Computed values

When an In atom (bonded to 6 O; 3.88 Å from the defect) at interstitial H (charge -1; as H on metal; nearest metals Ga at 1.6 Å, Ga at 2.2 Å, Ga at 3.2 Å, Ga at 3.3 Å and In at 3.4 Å) in amorphous indium gallium zinc oxide with an atomic ratio of In:Ga:Zn = 1:4:1 is calculated with LAK on r2SCAN geometries (remark: such values missed their lab check, which had only other elements; a learned potential made the glass; usually not the lowest form at this charge; includes a lasting rearrangement of the glass), the C_Q (e²qQ/h) of ¹¹⁵In is -270 MHz.